At the PBEsol on HSE06 geometries level, Nb on Hf's site next to interstitial O in monoclinic HfO2 (P21/c) (charge 0, spin 1/2, about C1 symmetry, nucleus: O with 1 O at 2.03 Å and 3 Hf at 2.08 to 2.20 Å, 2.03 Å from the atom with the most spin) (remark: this charge is never the stable one) shows an isotropic ¹⁷O hyperfine coupling a of -33.8 MHz, an axial ¹⁷O hyperfine coupling b (A∥ = a + 2b) of -62.0 MHz, a quadrupole coupling eQVzz/h of ¹⁷O of -3.88 MHz and a net spin on the atom (in its Voronoi cell) of 0.383 electrons.
According to DFT (r2SCAN), an interstitial Cl atom in Ag (#225) (lowest-energy site, Cl coordinated by 6 Ag, relative to gas-phase Cl2) (remark: not checked against measurements) has a solution energy (without zero-point energy) of 2.04 eV and a solution energy (with zero-point energy) of 2.06 eV.
According to DFT-LDA, perovskite BaTiO3 with 1 Ca for Ba and 1 Hf for Ti in 8 formula units (one quasi-random cell, stress-free, space group R3m) (remark: not checked against measurements) has a calculated band gap of 2.29 eV.
According to HSE06-D3//r²SCAN+rVV10, Hf(NMe2)4 adsorbed on GaN(0001), with H on three in four of the top Ga atoms (associative (non-dissociative) adsorption at 0.95 nm⁻²) (remark: not checked against measurements; the slab has an unscreened polarization field; a bond of the surface opens) has an adsorption energy (negative if bound) of -3.07 eV.
At the r²SCAN-D4/SMD//B3LYP-D4 level, the aqueous cleavage of the Si-Si bond of SiH(OSiH3)2-SiH3 (a cluster model of silicon's native oxide) by acid hydrolysis with H3O⁺ (microsolvated by 3 additional H2O, c(etchant) = 1 mol/L, direct path without an adduct) (remark: this method missed its lab check; probably too high, as the hydronium must stay beside the bond) shows a Gibbs energy of the reactant complex relative to the separated reactants (25 °C) of 42.3 kJ/mol, a Gibbs energy of the transition state relative to the separated reactants (Si-O forms, Si-Si breaks and 2 H transfers, 25 °C) of 149.2 kJ/mol and a Gibbs energy of the product complex relative to the separated reactants (25 °C) of -71.3 kJ/mol.
At the ωB97X-D3(BJ) level, the transition state of the gas-phase silylation Ir(hfac)(CO)2 + Si2H6 → Ir(SiH3)(CO)2 + SiH3OC(CF3)(CHC(CF3)(O)) (singlet path, step 1 of 2; hfac: hexafluoroacetylacetonate) shows a magnitude of the imaginary frequency of 233 cm-1, a Ir-Si distance (additional bond between the two reactants) of 2.87 Å, a Ir-Si Mayer bond order (additional bond between the two reactants) of 0.17 and a total Hirshfeld charge on the first reactant's atoms of 0.08 e.
According to optB88-vdW//rev-vdW-DF2, the reaction Hf(MeCp)2(NH2)* → Hf(MeCp)2* + NH2* on Hf/N-terminated HfN(100) (remark: the same calculation in rev-vdW-DF2 missed its lab check) has an activation barrier from the adsorbed reactant of 1.00 eV.
At the r²SCAN on r²SCAN+rVV10 geometries level, a C atom (in a molecule with no bond to the surface; bonded to 3 H and C) of intact adsorbed SiMe3(OEt) on hydroxylated α-Al2O3(0001) (15.3 bridging OH/nm²) (surface coverage 0.73 nm⁻²) shows a Bader charge of C (ground state) of -0.03 e, a Bader charge of C (with the core hole, counting its charge) of -1.12 e and an adsorbate's gain of Bader electrons with the core hole (which overstates the charge transfer) of 0.06.
According to optB88-vdW//rev-vdW-DF2, TaCl5 on Al-terminated Al3Ta(110) with 17.2 H atoms per nm² preadsorbed (surface cell area 1.4 nm²) (remark: the same calculation in rev-vdW-DF2 missed its lab check on clean surfaces; the surface itself rearranges; it may split as it lands; the search may have missed a lower arrangement of the layer; may include a further rebuilding of the surface; it binds differently on the clean surface) has a change in adsorption energy from the clean surface (positive if weaker) of 0.62 eV.
At the r²SCAN + Landauer transport level, the bcc Mo Σ17(530)/[001] symmetric tilt GB with Ta solute atoms (substituted for Mo, areal solute concentration 1.15 atoms/nm²) (remark: this method missed its lab check on pure metals' clean boundaries; may not be converged) shows a specific resistance added to the clean boundary's of 0.022 fΩ m², a specific resistance of 0.883 fΩ m², a mean electron reflection probability of 51.4 % and a Landauer conductance per area of 0.5820 ×10¹⁵ S/m².
At the r²SCAN on HSE06 geometries level, the N-B pair (N(B)–B(N)) in h-BN (#194) (at the measured lattice, charge -1, spin 1/2, about C1 symmetry, nucleus: B with 3 N at 1.41 to 1.43 Å, 2.37 Å from the atom with the most spin) (remark: this charge is never the stable one) shows a quadrupole coupling eQVzz/h of ¹¹B of 3.75 MHz and a net spin on the atom (in its Voronoi cell) of 0.033 electrons.
According to PBEsol on r²SCAN+rVV10 geometries, perovskite-phase BaTiO3 with 1 lanthanum and 1 sodium co-substituted for barium in every 8 formula units (most stable configuration found, fully relaxed, monoclinic Cm, pseudocubic a ≤ b ≤ c) (remark: this method missed its lab check) has an optical permittivity along a of 6.19, an optical permittivity along b of 6.05 and an optical permittivity along c of 6.05.
According to hybrid DFT (HSE06), P on Si's site with added H near the interface of Al2O3 on Si(001) (3.2 Å into the Si from interface 1, the upper (001) face of Si against Al2O3) (remark: one site in one model; includes a wider rearrangement of the stack; not checked against measurements) has a binding energy (positive if bound) relative to a free H atom (charge +1 before and after) of 0.98 eV.
At the HSE06 ΔSCF on r²SCAN+rVV10 geometries level, a surface Ge atom (bonded to 3 Ge, and to S of the adsorbate; 0.7 Å below the adsorbate-free surface's top heavy atom) beside reacted SF4 (split into F2S (on Ge) and 2 × F (on Ge)) on bare Ge(100) in the p(2×2) buckled-dimer reconstruction (surface coverage 0.78 nm⁻²) (remark: its lab check passed, but had no case like this; a 3p hole stands in for the 3d one; other products may be lower) shows a core-level Ge 3d5/2 binding energy (from the vacuum level of the adsorbate-free surface, calibrated to one measured line) of 34.56 eV and a core-level Ge 3d5/2 binding-energy shift (relative to the substrate's own line) of 0.74 eV.
According to RPBE, diffusion of the pair of substitutional O and a vacancy on N sites along the Σ11 (113)[1-10] symmetric tilt grain boundary in rock-salt TiN (remark: not checked against measurements) has a migration barrier (along [1-10]) of 1.93 eV, a migration barrier (along [33-2]) of 2.67 eV, a migration barrier in the easiest direction minus the bulk's of -1.08 eV and a migration barrier in the easiest direction minus the bulk's, plus the segregation energy of -1.74 eV.
According to transition-state theory on r²SCAN+rVV10, the reaction Zr-O + H2 → Zr-H + H-O of one molecule with one Zr-O bond in amorphous phase of Zr2Al2O7 (at one 2.12 Å bond chosen for a low-lying TS, where the attacked Zr has 6 O neighbors and the leaving O has 2 Al and 1 Zr, at 108° and 130° to the bond) (remark: not checked against measurements; a learned potential made the glass; may be several orders of magnitude too high; the search is unsure in glasses with a metal; rough, as the saddle's unstable mode wasn't resolved; the attacked bond doesn't fully break; no tunnelling or back reaction) has a log10 of the rate constant in s⁻¹ (once the molecule is beside the bond, 25 °C) of 0.7 and a log10 of the rate per bond in s⁻¹ (in equilibrium with the gas at 1 bar, 25 °C) of -14.0.
At the PBE0-D3(BJ)//ωB97X-D3(BJ) level, the gas-phase ion-pair formation e⁻ + AlMe2(NMe2) → AlMe2⁻ + NMe2⁺ (rearranged) + e⁻ (remark: not checked against measurements) shows a thermochemical threshold energy at 0 K of 8.96 eV.
At the DFT (r2SCAN) level, an O atom (bonded to 1 In and 3 Zn; 3.37 Å from the defect) at interstitial H (charge -1; as a hydroxyl; nearest metals Zn at 2.5 Å, Zn at 2.5 Å, Zn at 2.5 Å, Zn at 2.6 Å and Zn at 3.1 Å) in a-In-Zn-O (cation ratio In:Zn = 1:5) (remark: such values missed their lab check; a learned potential made the glass; it may ionize in a larger cell; metals trap two of the electrons, and in HSE06 such forms are almost never as stable as charge +1) shows a quadrupole coupling C_Q of ¹⁷O of -2.66 MHz and a field-gradient asymmetry η of 0.35.
According to HSE06 ΔSCF on r²SCAN+rVV10 geometries, a Sb atom (in C5H14OSbSiTe; bonded to O and Te, and to O of the surface) of the adsorbed product of the step O-Sb(OEt)2* + Te(SiMe3)2 → O-Sb(OEt)(Te(SiMe3))* + SiMe3(OEt) (earlier: Sb(OEt)3 binds at O-H and loses OEt as EtOH) on hydroxylated α-cristobalite SiO2(101) (single silanols, 4.9 OH/nm²) (surface coverage 0.61 nm⁻²) (remark: its lab check passed, but had no case like this; its calibration, in a metal, may not carry over; the product may have lower forms; less sure, as electrons probably drifted into a level that the hole pulls down) has a core-level Sb 3d5/2 binding energy (from the vacuum level of the adsorbate-free surface, calibrated to one measured line) of 535.87 eV.
At the rev-vdW-DF2 level, the band of the C-C stretch of CH2 bonded to C and Si (mixed with the C-C stretch of CH3 bonded to C; rock of CH3 bonded to C; the lower in wavenumber of 2 such; one mode per cell) at the reacting site after the step N-H* + Si(nPr)(OMe)3 → N-Si(nPr)(OMe)2* + MeOH on β-Si3N4(0001) with 6.0 NH2 and 6.0 NH per nm² (1.5 nm² cell) (remark: such values missed their lab check in r2SCAN+rVV10; the product may have lower forms) shows a harmonic wavenumber of 883 cm-1.
At the harmonic transition-state theory on r²SCAN+rVV10//rev-vdW-DF2 level, Al(CH3)F(ads) → AlF(ads) + CH3(ads) on Pt(111) (remark: the same calculation in rev-vdW-DF2 missed its lab check on barriers; a bond is so stretched that an adsorbate may be little more than its pieces) shows a log10 of the forward rate constant in s⁻¹ (200 °C) of 12.3, a log10 of the forward rate constant in s⁻¹ (300 °C) of 12.3 and a log10 of the forward rate constant in s⁻¹ (400 °C) of 12.4.
At the rev-vdW-DF2 level, the Al/Ru-terminated RuAl(110) surface with adsorbed Al(CH3CH(CH2)CH3)F (remark: this method missed its lab check) shows a formation energy (against Al(s), CH4(g), HF(g) and H2(g)) of -0.60 eV.
At the DFT (r2SCAN) level, an O atom (bonded to 1 In and 2 Ga; 2.60 Å from the defect) at interstitial H (charge -1; as a hydroxyl; nearest metals Ga at 2.6 Å, Ga at 2.7 Å, In at 2.7 Å, In at 2.8 Å and In at 3.2 Å) in amorphous phase of In-Ga-Zn-O with 3:1:1 cation stoichiometry (remark: such values missed their lab check; a learned potential made the glass; metals trap two of the electrons, and in HSE06 such forms are almost never as stable as charge +1) shows a quadrupole coupling C_Q of ¹⁷O of 3.77 MHz and a field-gradient asymmetry η of 0.30.
At the HSE06 on r²SCAN geometries level, a Zn atom (neighbours O at 1.88, 2.12 and 2.12 Å; H at 1.57 Å; nearest metal In at 2.83 Å; 1.57 Å from the defect) at an O vacancy holding one H (charge 0; as H on metal; the missing O was bonded to 3 In and 1 Zn; nearest metals In at 1.9 Å, In at 2.4 Å, Zn at 2.5 Å, In at 2.6 Å and Zn at 3.6 Å) in amorphous phase of In-Ga-Zn-O with 4:2:3 cation stoichiometry (remark: a learned potential made the glass; it may ionize in a larger cell; this form is never the stable one in HSE06) shows a net s spin on the atom (in its PAW sphere) of 0.011 electrons, a net p spin on the atom (in its PAW sphere) of 0.008 electrons and a net d spin on the atom (in its PAW sphere) of 0.006 electrons.